r2SCAN+rVV10//rev-vdW-DF2 run on CH2C(C)C* + O* → CHC(C)C* + OH* step on the (10-15) surface of Ru (remark: not checked against measurements) finished: reaction energy for separately adsorbed reactants and products = 1.05 eV
rev-vdW-DF2 run on Ni adatom on a freestanding GaS monolayer (remark: the same atoms are lower as another defect; such values missed their lab check) finished: acceptor level (0/−) above Ev = 2.59 eV, acceptor level (0/−) below Ec = -0.16 eV, vacuum-referenced (0/-1) charge transition level = -3.86 eV
RPBE//rev-vdW-DF2 run on SiHF3_ad → SiHF2_ad + F_ad on δ-Ni2Si (100) (Ni-terminated, axes b < a < c) (remark: it probably has a faster way to split) finished: barrier height from the adsorbed reactant to the transition state = 0.86 eV, Ea,app (from the gas-phase reactant) = 0.43 eV
HSE06 on r2SCAN geometries run on amorphous In-Ga-Zn oxide (In:Ga:Zn = 1:2:1), O atom (bonded to 2 In and 1 Ga; 3.29 Å from the defect) at interstitial H (charge -1; as H on metal; nearest metals Zn at 1.6 Å, Ga at 1.8 Å, In at 3.1 Å, Ga at 3.2 Å and Ga at 3.2 Å) (remark: such values missed their lab check; a learned potential made the glass; usually not the lowest form at this charge) finished: ¹⁷O quadrupolar coupling constant C_Q = 5.50 MHz
HSE06 on r2SCAN+rVV10 geometries run on layered hexagonal (held flat) ZnO with Na on 25% of the cation sites and Ga on 25% of the cation sites, stress-free, one quasi-random Zn24Na12Ga12O48 cell (remark: not checked against measurements) finished: valence band offset relative to the wurtzite phase (anion-aligned) = -0.32 eV, LUMO level relative to the wurtzite phase's LUMO, aligned at the anions = 0.15 eV
rev-vdW-DF2 run on two-layer InSe in parallel orientation (lower layer AbbA, upper layer BccB), anion sites in capitals, lowest plane first, at a biaxial strain of +2% (remark: not checked against measurements; sensitive to the choice of valence shells) finished: interlayer spacing d (between the facing atomic planes) = 2.971 angstrom
optB88-vdW//rev-vdW-DF2 run on reaction Rh(acac)(cod)(g) + 53/4 O2(g) → Rh(s) + 13 CO2(g) + 7 H2(g) + 5/2 H2O(g), acac: acetylacetonate, cod: 1,5-cyclooctadiene (remark: this method missed its lab check, putting depositions too far uphill) finished: electronic energy of reaction = -52.20 eV, reaction Gibbs energy at 200 °C with all gaseous species at partial pressures of 1 bar = -58.08 eV, reaction Gibbs energy at 300 °C with all gaseous species at partial pressures of 1 bar = -59.09 eV, reaction Gibbs energy at 400 °C with all gaseous species at partial pressures of 1 bar = -60.13 eV
r2SCAN on HSE06 geometries run on alpha-aluminum(III) oxide, fluorine–vacancy defect pair (F_O–Va_Al), charge 0, spin 1, about C1 symmetry, nucleus: Al with 6 O at 1.85 to 1.99 Å, 1.86 Å from the atom with the most spin finished: quadrupole coupling constant CQ(²⁷Al) = -1.86 MHz, integrated spin magnetization in the atom's Voronoi volume = -0.005 electrons
RPBE//rev-vdW-DF2 run on reaction N2* → 2 N* on Si-terminated tetragonal MoSi2(112) precovered with 16.9 Si per nm², surface cell area 1.24 nm² (remark: the surface itself rearranges; the layer rearranges into a lower form than its reference; the layer has a lower arrangement that the search missed; counts from the reactant's rearranged layer) finished: barrier height from the adsorbed reactant to the transition state = 1.04 eV, reverse barrier height, Eb,rev, from products at infinite separation on the surface = 1.77 eV
r2SCAN+rVV10 run on the (210) surface of antipolar orthorhombic (Pbca) Hf0.5Zr0.5O2, long axis a, with water at a chemical potential of -1.5 eV from a free molecule's energy at 0 K, lowest termination found (remark: not checked against measurements) finished: surface energy = 1.97 J/m², water coverage = 0 H2O per nm²
scalar-relativistic Hartree-Fock run on neutral Sn atom interacting with a neutral Os atom in vacuum, state: lowest found, energy reference: free atoms (remark: not checked against measurements) finished: V(r = 0.9 Å) = 470.2 eV, V(r = 1 Å) = 299.2 eV
RPBE//rev-vdW-DF2 run on elementary step AlFI2* → AlI2* + F* at the Al/Co-terminated (110) surface of CoAl (remark: an adsorbate has partly split; the barrier may be too low, as DFT didn't follow the whole path) finished: barrier height from the adsorbed reactant to the transition state = 1.88 eV
CCSD(T)//ωB97X-D3(BJ) run on the gas-phase dissociative electron attachment e⁻ + BCl(OtBu) → B(OtBu) + Cl⁻ (remark: not checked against measurements) finished: thermochemical onset at 0 K = -0.52 eV
a collision-limit estimate on PBE0-D3(BJ) run on the gas-phase reaction CoBr2 → CoBr + Br (remark: not checked against measurements) finished: common logarithm of an upper bound on the high-pressure-limit rate constant in s⁻¹ at 200 °C = -23.1, common logarithm of an upper bound on the high-pressure-limit rate constant in s⁻¹ at 300 °C = -16.2, common logarithm of an upper bound on the high-pressure-limit rate constant in s⁻¹ at 400 °C = -11.3
r²SCAN run on amorphous Ga2O3, O atom (bonded to 3 Ga; 3.06 Å from the defect) at interstitial H (charge -1; as H on metal; nearest metals Ga at 1.5 Å, Ga at 1.9 Å, Ga at 2.9 Å, Ga at 3.2 Å and Ga at 3.3 Å) (remark: such values missed their lab check; a learned potential made the glass; usually not the lowest form at this charge) finished: ¹⁷O quadrupolar coupling constant C_Q = 5.64 MHz, η (EFG) = 0.55
HSE06 ΔSCF on r2SCAN+rVV10 geometries run on β-Si3N4(0001) termination carrying 6.0 NH2 + 6.0 NH per nm², Al atom (bonded to H and 2 C, and to N of the surface) of intact adsorbed AlHMe2, coverage = 0.67/nm2 (remark: its lab check passed, but had no case like this; its calibration, in a metal, may not carry over) finished: EB(Al 2p3/2) (adsorbate-free surface E_vac = 0, calibrated to one experimental line) = 76.23 eV
r2SCAN+rVV10//rev-vdW-DF2 run on Al(CH3)F* → AlF* + CH3* on Mo(321) (remark: the same calculation in rev-vdW-DF2 missed its lab check) finished: barrier height from the adsorbed reactant to the transition state = 0.04 eV
HSE06 ΔSCF on r2SCAN+rVV10 geometries run on bare Si(100), with buckled dimers (p(2×2)), C atom (in CH3; bonded to 3 H, and to Si of the surface) of reacted AlHMe2 (split into CH4Al (on Si) and CH3 (on Si)), coverage 0.85 per nm² (remark: its lab check passed, but had no case like this; other products may be lower) finished: EB(C 1s) (adsorbate-free surface E_vac = 0, calibrated to one experimental line) = 288.87 eV
r2SCAN+rVV10 run on bare W(110) surface, S atom (in CH3S; bonded to C, and to 3 W of the surface) of reacted MeSH (split into CH3S (on W) and H (on W)), coverage = 0.88/nm2 (remark: other products may be lower) finished: d_S-C = 1.83 angstrom, d_min(S_ads–W_surf) = 2.41 angstrom, longest adsorbate–surface S–W bond = 2.45 angstrom, height along the surface normal, measured from the adsorbate-free slab's topmost heavy atom = 1.8 angstrom
r2SCAN ΔSCF on HSE06 geometries run on La-doped HfO2/SiO2 dielectric stack on the (001) surface of silicon, O atom (bonded to 2 Hf at 2.00 to 2.07 Å and 1 La at 2.46 Å; 0.2 Å into the amorphous HfO2 from the SiO2/HfO2 interface nearest the channel's lower face) in a stack (remark: atoms' shifts narrowly missed their lab check; one small model of the interface; includes this model's interface dipole) finished: ΔEB(O 1s) relative to the average inside the amorphous SiO2 on the upper channel face = -2.29 eV
ωB97X-D3(BJ) run on insertion channel of the gas-phase SiH2 + CoCl2 reaction leading to Co(SiH2Cl)Cl finished: internuclear separation of the reacting Co–Cl bond in the first reactant = 2.09 angstrom, Mayer bond order in reactant 1 of the Co–Cl bond involved in the reaction = 1.13, Co partial charge in the first reactant (Hirshfeld scheme) = 0.44 e
r²SCAN run on Σ37 (743)[-111] symmetric tilt grain boundary in bcc Ta (remark: not checked against measurements) finished: work of separation of the perfect crystal along the grain boundary planes = 5.78 J m⁻²
PW6B95-D3(BJ)//ωB97X-D3(BJ) run on product complex of the gas-phase reaction Hf(CH3O)3Cp + Si(OH)(CH3)(OSiH3)2 → Hf(OSi(CH3)(OSiH3)2)(CH3O)2Cp + CH3OH, singlet; second reactant: a molecular model of a silanol beside a methyl; surface modeled: a low-k organosilicate (remark: not checked against measurements) finished: ΔH(298 K) relative to separated reactants = -87.8 kJ/mol
r2SCAN+rVV10 run on Pca2₁ HfO2 with 12.5% Al on cation sites, compensated by vacancies on 3.12% of O sites, (001) film, +2% biaxial strain, one Hf28Al4O62 SQS (remark: not checked against measurements; a more distorted form of the stress-free polar phase is lower) finished: mean static dielectric constant at fixed strain = 25.0, ε⊥ (static, normal to the film plane, fixed strain) = 28.0, one third of the trace of the optical dielectric tensor = 4.47, static dielectric constant along the long a axis at fixed strain = 19.9, clamped static relative permittivity along b = 27.0, εcc(0) at fixed strain, c being the polar axis = 28.0
B3LYP-D4/C-PCM with no outer waters run on [Fe(C2H8NO)2(OH)2(H2O)2]³⁺ complex in water, octahedral, sextet, ligand bound by 2 alcohol OH, protonated at amine N ×2 and coordinated alcohol O ×2; ligand, in any protonation state: ethanolamine finished: maximum harmonic vibrational wavenumber = 3825 1/cm
optB88-vdW//rev-vdW-DF2 run on Ti(CH3)Cl* → TiCl* + CH3* on the Si-terminated C49-TiSi2(021) surface (a < c < b) (remark: this method puts whole depositions too far uphill) finished: reaction energy for separately adsorbed reactants and products = -0.76 eV
optB88-vdW//rev-vdW-DF2 run on the reaction Al(CH3CH(CH2)CH3)2* + ScBr3* → Al(CH3CH(CH2)CH3)2Br* + ScBr2* on Al/Sc-terminated Al3Sc(111) (remark: the same calculation in rev-vdW-DF2 missed its lab check; no saddle was found on the path) finished: Ea along the proposed path (from separately adsorbed reactants) = 0.90 eV
RPBE on rescaled r2SCAN geometries run on PtAl (P213), free-standing 1.18 nm diameter [111] nanowire, 64 atoms per repeat, as Al32Pt32, 300 K, current along the wire (remark: not checked against measurements; the k-mesh may miscount a channel) finished: ballistic conductance Gb with EF shifted by -0.2 eV = 3.19 G₀, ballistic conductance Gb with EF shifted by -0.1 eV = 3.07 G₀, ballistic conductance Gb with EF shifted by +0.1 eV = 2.81 G₀, ballistic conductance Gb with EF shifted by +0.2 eV = 2.71 G₀
GGA-PBEsol run on Pca2₁ ZrO2 with 6.25% Al on cation sites, compensated by vacancies on 1.56% of O sites, (001)-oriented film at -3% epitaxial strain, biaxial, one Zr30Al2O63 special quasirandom structure, uniform switching through the t-phase (remark: not checked against measurements) finished: ferroelectric switching energy barrier = 55.6 meV per formula unit, energy difference between the reversed and initial states at fixed dopant positions = 41.6 meV per formula unit, half of the polarisation reversal 2P_s along the c-axis = 53.7 μC/cm2
r2SCAN with HSE06 band edges run on monoclinic ZrO2 (P21/c), Pb on Zr's site (remark: a further charge may be stable) finished: highest stable charge state = 0.00 e, minimum stable charge state = -2 e
DFT-LDA run on bilayer of H-MoSTe (S-Mo-Te from the bottom) on MoSe2 sliding from AbA BcB to AbA CaC stacking, atomic planes listed from the bottom, A/B/C for anions, layers strained to share one in-plane unit cell (remark: not checked against measurements) finished: peak interlayer shear stress (out of AbA BcB stacking) = 805 MPa
HSE06 on r2SCAN geometries run on amorphous InGaZnO4, In atom (bonded to 5 O at 2.09 to 2.24 Å), defect-free quenched configuration #1 (remark: such values missed their lab check, which had only other elements; a learned potential made the glass) finished: C_Q(¹¹⁵In) = 334 MHz